Calculated properties

Task: estimate the HSE12s result for H_{i}^{×} in Pd2AuTe6 (P-31m, No. 162) (27-atom cell) (remark: doubtful: the cells may differ in a second way, such as a distortion that only some of them made, so their differences needn't come from the stated change).
Answer: density of states within about 0.4 eV of the Fermi energy 0.420 states/eV per atom

Q: What does rVV10 give for alpha-V2O5 (Pmmn)?
A: The calculated band gap is 1.67 eV.
Measurements on V2O5 (Pmmn) find a band gap of 2.2 eV.

Q: What does DFT-HSE06 give for CsCdTlCl6 (P312, No. 149)?
A: The lattice parameter a is 6.857 angstrom, the c lattice constant is 7.796 angstrom, the mass per unit volume is 3.465 g/cm3, the avg. NN distance rNN is 2.710 angstrom and the minimum distance between any two atoms is 2.603 angstrom.

Task: estimate the DFT-r2SCAN result for Ca_{Ti} in Ti2AlC MAX phase (1 in 16).
Answer: lattice parameter a 3.082 angstrom, c lattice constant 13.89 angstrom, average nearest-neighbor distance at the 3-coordinate dopant site 2.393 angstrom and relative variation of the volume per atom 3.064 %

Q: What does DFT-r2SCAN give for Sr2Ta5O9 (P4/mmm, No. 123)?
A: The density of states within about 0.4 eV of the Fermi energy is 0.157 states/eV per atom.

Task: estimate the DFT-PBEsol result for CaPtGe(001) (P2_1/c, No. 14) (10.5 Å film).
Answer: vacuum work function 3.88 eV

Task: estimate the r2SCAN+SOC result for C_{N}^{×} (site 2 of 2) in Nb8CN3 (P-3m1, No. 164) (48-atom cell, from the pure elements).
Answer: E_f 0.73 eV

Task: estimate the DFT-r2SCAN result for Cs2AgPbBr5Cl (I4mm, No. 107).
Answer: density of states within about 0.4 eV of the Fermi energy 0.165 states/eV per atom, Voigt–Reuss–Hill shear modulus 10.68 GPa, E_Hill 28.23 GPa, highest zone-center phonon frequency of the computed cell 199.3 1/cm, energy relative to the composition-weighted average of Cs2AgPbCl6 and Cs2AgPbBr6 in their I4/m forms 2.415 meV per atom and VRH Poisson's ratio 0.322

Task: estimate the DFT-HSE06 result for the (010) surface of FeCo3Pd3 (Imm2) (3.5 Å film) (remark: doubtful).
Answer: vacuum work function 4.47 eV

Q: What does vdW-DF-cx give for a (10-10) film of Li3YAs2 (about 11 Å thick (on the ordered crystal's own axes), with Na for the outermost Li)?
A: The EA is 2.60 eV.

Task: estimate the r2SCAN+SOC result for MgCdZnS3(10-10) (P6_3mc, No. 186) (6.9 Å film) (remark: doubtful: it includes the strain energy of another functional's geometry).
Answer: γ_surf 0.76 J/m2

Q: What does r2SCAN+D4 give for the (11-20) surface of In3Ga2P2Sb3 (R3m) (8.6 Å film)?
A: The γ_surf is 0.50 J/m2.

Task: estimate the MACE-MPA-0 (machine-learned potential) result for V_{Pd}^{×} (site 3 of 3) in Pd3NiSe6 (R3, No. 146) (30-atom cell, from the pure elements).
Answer: E_f 1.22 eV

Task: estimate the r2SCAN+SOC result for MgPd2(010) (Pnma, No. 62) (8.2 Å film) (remark: doubtful: it includes the strain energy of another functional's geometry).
Answer: γ_surf 1.43 J/m2

Task: estimate the r2SCAN+SOC result for NbMoSn4 (I4/mcm, No. 140).
Answer: density of states within about 0.4 eV of the Fermi energy 0.563 states/eV per atom

Q: What does DFT-PBEsol give for V_{La}^{×} in BaLa2RuO6 (R-3, No. 148) (40-atom cell, from the pure elements)?
A: The E_f is 5.55 eV.

Q: What does HSE06+D3(BJ) give for a neutral Se-on-S antisite (next to 3 Sn) in TaSn2S2Se4 (P3m1) (36-atom cell)?
A: The density of states within about 0.4 eV of the Fermi energy is 0.195 states/eV per atom.

Q: What does DFT (LDA) give for Pt_{Ni} in Nb6NiAu (Pm-3, No. 200) (1 in 4)?
A: The density of states within about 0.4 eV of the Fermi energy is 1.151 states/eV per atom.

Q: What does r2SCAN+D3(BJ)-ATM give for K2SrCd2O4(010) (C2/m, No. 12) (7.4 Å film)?
A: The γ_surf is 0.78 J/m2.

Q: What does DFT-HSE06 give for TiNi2ZnAl4 (I4/mmm, No. 139)?
A: The density of states within about 0.4 eV of the Fermi energy is 0.315 states/eV per atom.

Q: What does r2SCAN+D4 give for Bi2Sb3GaTe9 (Cm, No. 8)?
A: The V/N is 33.2 A^3/atom.

Q: What does DFT-HSE06 give for the (100) surface of Zr2AgAl2 (P4/mbm) (16.6 Å film)?
A: The calculated band gap is 0.00 eV.

Q: What does PET-OMat-S (machine-learned potential) give for TiIr2RhAl4(11-20) (R-3m, No. 166) (4.3 Å film) (remark: not the ground state)?
A: The γ_surf is 1.45 J/m2.

Task: estimate the DFT-PBEsol result for tetratantalum hafnium pentacarbide (I4/m, No. 87).
Answer: density of states within about 0.2 eV of the Fermi energy 0.287 states/eV per atom